{"formula": "OH-terminated α-cristobalite SiO2(101), 4.9 single SiOH/nm²", "case": "reaction O-WCl4* + H2O2 → O-WCl3(OOH)* + HCl (co-reactant's ligand exchange; following O-H* + WCl5 → O-WCl4* + HCl; the grafted W is bonded to one O and one OH of the surface), 1.63 nm² slab cell", "xc": "transition-state theory on rev-vdW-DF2//r²SCAN+rVV10", "remark": "r2SCAN+rVV10 missed its lab check on barriers; a lower path may exist; the saddle may be that of another motion", "log10 of the rate of crossing the barrier in s⁻¹ (from the gas at 1 Torr, per free site, 300 °C)": 4.8, "log10 of the rate of crossing the barrier in s⁻¹ (from the gas at 1 Torr, per free site, 400 °C)": 4.5, "log10 of the rate constant of crossing the barrier in s⁻¹ (from the adsorbed state, 100 °C)": 2.3, "log10 of the rate constant of crossing the barrier in s⁻¹ (from the adsorbed state, 200 °C)": 4.8, "log10 of the rate constant of crossing the barrier in s⁻¹ (from the adsorbed state, 300 °C)": 6.4, "log10 of the rate constant of crossing the barrier in s⁻¹ (from the adsorbed state, 400 °C)": 7.5}